- amorphous InGaZnO4, In atom (neighbours O at 2.05, 2.07, 2.13, 2.15 and 2.20 Å; nearest metal Zn at 3.03 Å; 4.75 Å from the defect) at an O vacancy (charge +1; the missing O was bonded to 2 In and 2 Zn; nearest metals In at 2.1 Å, Zn at 2.4 Å, In at 2.4 Å, Zn at 2.8 Å and Zn at 3.8 Å): LAK on r2SCAN geometries (remark: a learned potential made the glass; it may ionize in a larger cell; this form is never the stable one in HSE06) Ns↑ − Ns↓ in the atom's PAW sphere 0.006 electrons, p contribution to the atom's net spin in its projector augmented-wave (PAW) sphere 0.001 electrons, net spin of d character in the atom's projector augmented-wave sphere 0.000 electrons